Calculated properties

PBE+U run on Li3Mn5Tl4O12 [C2/m] finished: lattice constant a = 5.629 Å, lattice constant b = 9.754 Å, lattice constant c = 10.96 Å, β of the conventional cell = 100.5 °
PBE+D3(BJ) run on MoSeTe [P63mc, No. 186], +0.8% biaxial strain parallel to (0001) finished: lattice constant a = 3.407 Å, lattice constant c = 13.10 Å, density = 7.629 g/cm³, mean distance to the nearest neighbour = 2.598 Å, shortest distance from Mo to its first shell of neighbours = 2.542 Å, longest distance from Mo to its first shell of neighbours = 2.710 Å